Calculated properties

Compound & Space group & Case & Functional & Static refractive index in the independent-particle approximation & Long-wavelength birefringence in the independent-particle approximation \\
\hline
Na2NiFeO4 & P-1 & gap: own, wavelength: 589, thickness: 500 & r2SCAN+U with independent particles and r2SCAN+U's gap, at long wavelengths & 2.41 & 0.559 \\